{"formula": "rock-salt MgO with 2 Ge for Mg and 2 Mg vacancies in 16 formula units", "case": "lowest arrangement found, stress-free, space group P4/mmm, pseudocubic axes a ≤ b ≤ c", "xc": "LDA", "remark": "the same calculation in r2SCAN+rVV10 missed its lab check; functionals disagree on whether it's polar", "soft-mode frequency along a [cm-1]": 47, "soft-mode frequency along b [cm-1]": 324, "soft-mode frequency along c [cm-1]": 324, "soft-mode share of the ionic permittivity along a": 0.95, "soft-mode share of the ionic permittivity along b": 0.12, "soft-mode share of the ionic permittivity along c": 0.12}
{"formula": "low-density a-InGaZnO4 model with ρ = 5.24 g·cm⁻³", "case": "O atom (neighbours Ga at 1.86 Å (which has 4 O), In at 2.19 Å (5 O), In at 2.33 Å (5 O), In at 2.36 Å (5 O)), defect-free, quenched sample 5, 1 eV broadening, energy scale calibrated to ZnO's measured peak", "xc": "r2SCAN with half a core hole", "remark": "such values missed their lab check; a learned potential made the glass", "onset of the O K-edge absorption (where the cross-section reaches 0.25 Mb) [eV]": 531.45, "centroid of the O K-edge absorption (over 528 to 548 eV) [eV]": 538.69, "peak energy of the O K-edge absorption (1st of 2 peaks) [eV]": 533.3, "peak energy of the O K-edge absorption (2nd of 2 peaks) [eV]": 539.2}
{"formula": "NH2 adsorbed on AlN(10-10) with one OH on each top Al and one H on each top N", "case": "coverage 1.08 per nm², intact", "xc": "HSE06-D3//r2SCAN+rVV10", "remark": "not checked against measurements; the surface is metastable, as it has a lower form", "adsorption energy (negative if bound) [eV]": -0.39}
{"formula": "gaseous Zn(O2CH)2", "case": "name: bis(formato)zinc", "xc": "binary-encounter-Bethe (BEB) theory on G0W0 levels//ωB97X-D3(BJ)", "remark": "not checked against measurements", "total electron-impact ionization cross section at 12 eV [Å²]": 0.0346, "total electron-impact ionization cross section at 15 eV [Å²]": 0.865, "total electron-impact ionization cross section at 20 eV [Å²]": 2.80, "total electron-impact ionization cross section at 30 eV [Å²]": 6.36, "total electron-impact ionization cross section at 50 eV [Å²]": 10.1, "total electron-impact ionization cross section at 70 eV [Å²]": 11.6}
{"formula": "hydroxylated α-Al2O3(0001), with 15.3 bridging OH per nm²", "case": "band of the O-H stretch of hydrogen-bonded OH bonded to two Al (one mode per cell) at the reacting site after the step O-H* + O-Hf(OH)3* → (O)2Hf(OH)2* + H2O (earlier: HfCl4 binds at O-H and loses Cl as HCl, then H2O replaces the grafted group's Cl with OH, releasing HCl (three times)), 1.4 nm² cell", "xc": "rev-vdW-DF2", "remark": "such values missed their lab check in r2SCAN+rVV10; the product may have lower forms", "harmonic wavenumber [cm-1]": 3359}
{"formula": "amorphous In-Ga-Zn-O (In:Ga:Zn = 3:1:2)", "case": "O atom (bonded to 1 In and 2 Ga; 2.46 Å from the defect) at an O vacancy holding two H (charge 0; as two H on metals; the missing O was bonded to 2 In, 1 Ga and 1 Zn; nearest metals In at 2.0 Å, In at 2.2 Å, Ga at 2.3 Å, Zn at 2.8 Å and Ga at 3.3 Å)", "xc": "r2SCAN", "remark": "such values missed their lab check; a learned potential made the glass; includes a lasting rearrangement of the glass", "quadrupole coupling C_Q of ¹⁷O [MHz]": 3.68, "field-gradient asymmetry η": 0.48}
{"formula": "(010) surface of fluorinated β-Ga2O3, 11.6 F atoms/nm²", "case": "ligand transfer F* + AlCl2(CH3) → Cl* + AlFCl(CH3), which hands Cl to a top Ga atom (originally bonded to 3 F and 2 O), 1.37 nm² cell", "xc": "r2SCAN+rVV10", "remark": "this method missed its lab check on barriers; a higher saddle may lie on the way; a lower path may exist; a more strongly bound state lies off this path; the surface is metastable, as it has a lower form", "overall barrier (largest rise from any state to a later one, desorption included) [eV]": 2.05}
{"formula": "gaseous BMe3(NCMe)", "case": "name: (acetonitrile)trimethylboron", "xc": "binary-encounter-Bethe (BEB) theory on Hartree-Fock orbitals with an ωB97M-V threshold", "remark": "this method missed its lab check", "peak total electron-impact ionization cross section [Å²]": 17.9}
{"formula": "a-GaZnO (Ga:Zn = 1:2)", "case": "O atom (neighbours Zn at 1.85 Å (which has 3 O), Zn at 1.94 Å (4 O), Zn at 1.99 Å (5 O), Zn at 2.48 Å (5 O)), defect-free, quenched sample 4", "xc": "HSE06 ΔSCF on r2SCAN geometries", "remark": "not checked against measurements; a learned potential made the glass", "core-level O 1s binding-energy shift (relative to its element's mean in the defect-free film) [eV]": -0.23}
{"formula": "monoclinic HfO2", "sg": "P21/c", "case": "Nb–Lu defect pair (Nb_Hf–Lu_Hf), charge -1, spin 1/2, about C1 symmetry, nucleus: Hf with 7 O at 2.06 to 2.25 Å, 3.44 Å from the atom with the most spin", "xc": "r2SCAN on HSE06 geometries", "net spin on the atom (in its Voronoi cell) [electrons]": 0.006}
{"formula": "BAs", "sg": "F-43m", "case": "in shear on (001) along [110], other stresses relaxed", "xc": "r2SCAN", "strain normal to the plane (at 1.4% shear strain) [%]": 0.0, "strain normal to the plane (at 3.5% shear strain) [%]": 0.1, "strain normal to the plane (at 7% shear strain) [%]": 0.4, "strain normal to the plane (at 10.5% shear strain) [%]": 1.0, "strain normal to the plane (at 14% shear strain) [%]": 1.7, "strain normal to the plane (at 17.5% shear strain) [%]": 2.6}
{"formula": "α-cristobalite SiO2(101) with 4.9 single silanols per nm²", "case": "reaction O-Mn(C5H5)* + H2O → O-Mn(OH)* + CpH (co-reactant's ligand exchange; following O-H* + MnCp2 → O-Mn(C5H5)* + CpH; the grafted Mn is bonded to one O and one OH of the surface), 1.63 nm² cell", "xc": "transition-state theory on rev-vdW-DF2//r2SCAN+rVV10", "remark": "r2SCAN+rVV10 missed its lab check on barriers; a lower path may exist; the products lie above the transition state; the reference surface isn't in its lowest form; the reference surface relaxed to a lower form", "log10 of the rate of crossing the barrier in s⁻¹ (from the gas at 1 Torr, per free site, 100 °C)": 3.7, "log10 of the rate of crossing the barrier in s⁻¹ (from the gas at 1 Torr, per free site, 200 °C)": 3.3, "log10 of the rate of crossing the barrier in s⁻¹ (from the gas at 1 Torr, per free site, 300 °C)": 3.0, "log10 of the rate of crossing the barrier in s⁻¹ (from the gas at 1 Torr, per free site, 400 °C)": 2.9, "log10 of the rate constant of crossing the barrier in s⁻¹ (from the adsorbed state, 100 °C)": 6.8, "log10 of the rate constant of crossing the barrier in s⁻¹ (from the adsorbed state, 200 °C)": 8.0}